With PBEsol on rescaled r2SCAN geometries, we obtain for one fluorine atom introduced into the amorphous Ru80P20 structure (one cell, maximum saddle on the easiest long-range path, surrounding Ru at 2.09, 2.16, 2.19, 2.24 Å, zero-point energy excluded) (remark: not checked against measurements; for H in metallic glasses such barriers are mostly above the measured ones; a learned potential made the glass) a permeation activation energy EP per atom with respect to F2 gas of 1.26 eV and an activation barrier for diffusion of 2.07 eV.
With PBEsol on rescaled r2SCAN geometries, we obtain for one oxygen atom introduced into the amorphous Cu50Zr50 structure (single-cell value without ZPE, topmost saddle of the optimal percolation path, neighbors Zr (1.98 Å), Zr (2.03 Å), Zr (2.05 Å)) (remark: not checked against measurements; for H in metallic glasses such barriers are mostly above the measured ones; a learned potential made the glass) a permeability activation energy EΦ per atom referenced to ³O2(g) of -3.59 eV.
Calculations on one fluorine atom introduced into the amorphous Ti42C17N41 structure (single-cell value without ZPE, topmost saddle of the optimal percolation path, neighbors Ti (1.99 Å), Ti (2.03 Å), Ti (2.50 Å)) with PBEsol on rescaled r2SCAN geometries (remark: not checked against measurements; a cell of the glass isn't fully settled; the settled glass's own saddles weren't calculated, which makes the barrier unsure; for H in metallic glasses such barriers are mostly above the measured ones; a learned potential made the glass) yield a permeation activation energy EP per atom with respect to F2 gas of -1.22 eV.
Calculations on an extra O atom in amorphous TiB2 (in one cell, at the highest saddle of the easiest endless path, with nearby atoms B 1.45, Ti 1.95, Ti 2.06, Ti 2.43 Å away, without zero-point energy) with r2SCAN meta-GGA (remark: not checked against measurements; the glass itself settled at a saddle, which makes this unsure; an unconverged hop may be higher; a lower path may have been missed; for H in metallic glasses such barriers are mostly above the measured ones; a learned potential made the glass) yield a permeability activation energy EΦ per atom referenced to ³O2(g) of 0.56 eV.